## C2H2* → 2 CH* on B-precovered Rh(111) (23.8 B/nm²), simulation cell of 1.01 nm² in the surface plane
rev-vdW-DF2 results
remark: this method missed its lab check on clean surfaces' barriers; the layer has a lower arrangement that the search missed; the surface itself rearranges; counts from the reactant's rearranged layer; the top may be too high, as its layer is in a higher form than the reactant's; the clean surface's value is doubtful
transition-state energy relative to that on the clean surface, both referenced to the gas phase: -0.25 eV

## dissociation of adsorbed NH3 into adsorbed NH2 and H on C6H6-precovered Mo(110) (1.1 C6H6 per nm²), simulation cell of 1.75 nm² in the surface plane
rev-vdW-DF2 results
remark: this method missed its lab check on clean surfaces' barriers; the clean surface's cell may differ in width
transition-state energy relative to that on the clean surface, both referenced to the gas phase: 0.10 eV

## the reaction Ru(cymene)(tmm)* → Ru(CH2C(CH)CH2)(cymene)* + H* on Ru(0001) precovered with 10.1 H per nm², 1.59 nm² cell, cymene: p-cymene, tmm: trimethylenemethane
RPBE//rev-vdW-DF2 results
remark: the search may have missed a lower arrangement of the layer; the clean surface's value is doubtful; the top lies below the separated reactants or products
transition-state energy relative to that on the clean surface, both referenced to the gas phase: 0.15 eV

## reaction Ir(EtCp)(chd)* → Ir(cyclo[C(CHCH3)CHCHCHCH])(chd)* + H* on Ir(211) precovered with 7.7 O per nm², 1.82 nm² cell, chd: 1,3-cyclohexadiene
r²SCAN+rVV10//rev-vdW-DF2 results
remark: the same calculation in rev-vdW-DF2 missed its lab check on clean surfaces' barriers; DFT didn't follow the whole path; it binds differently on the clean surface; the clean surface's value is doubtful
transition-state energy relative to that on the clean surface, both referenced to the gas phase: 3.15 eV